DFT results

compound  symmetry  case  functional  remark  ⁷³Ge Fermi contact hyperfine interaction [MHz]  ⁷³Ge anisotropic hf coupling A_aniso (A∥ = A_iso + 2A_aniso) [MHz]
hexagonal La2O3  -  Ge_La-Ge_La associate, charge -1, spin 1/2, about C1 symmetry, nucleus: Ge with 3 O at 1.93 to 1.97 Å, part of the defect, 4.18 Å from the atom with the most spin  DFT-HSE06  this charge is never the stable one; the isotropic part lacks core polarization  -0.25  -0.04
zinc-blende GeSi  -  Cd_Si, an ordered alloy, charge 0, spin 1, about C3v symmetry, nucleus: Ge with 3 Si at 2.36 to 2.38 Å and 1 Cd at 2.60 Å, with the most spin, mean of 3 alike  DD-PBE0 on HSE06 geometries  the ground state is unsure; probably depends on the cell's size; the isotropic part lacks core polarization  -8.19  -5.23
tetragonal GeO2  -  Cr_Ge, charge -1, spin 3/2, about D2h symmetry, nucleus: Ge with 6 O at 1.86 to 1.94 Å, 3.41 Å from the atom with the most spin, mean of 4 alike  PBEsol on HSE06 geometries  the isotropic part lacks core polarization  -2.70  -0.10
diamond-cubic Ge  Fd-3m  Va_Ge-Ga_Ge associate, at the measured lattice, charge -2, spin 1/2, about Cs symmetry, nucleus: Ge with 4 Ge at 2.45 to 2.52 Å, 2.52 Å from the atom with the most spin, mean of 2 alike  PBEsol on HSE06 geometries  probably depends on the cell's size; sensitive to the k-mesh; rough, as it's sensitive to the k-mesh; the isotropic part lacks core polarization  -14.8  -2.53
w-AlN  -  Hf_Al-Ge_Al associate, charge -1, spin 1/2, about Cs symmetry, nucleus: Ge with 3 N at 1.99 to 2.00 Å and 1 Hf at 2.59 Å, part of the defect, 2.59 Å from the atom with the most spin  DD-PBE0 on HSE06 geometries  the isotropic part lacks core polarization  74.7  -5.88
monoclinic ZrO2  P21/c  Ge on Zr's site next to a vacancy of O, charge +1, spin 1/2, on the O site with 3 Zr at a mean 2.09 Å, about C1 symmetry, nucleus: Ge with 4 O at 1.82 to 2.09 Å, part of the defect and with the most spin  r2SCAN on HSE06 geometries  this charge is never the stable one; the isotropic part lacks core polarization  -850  -13.8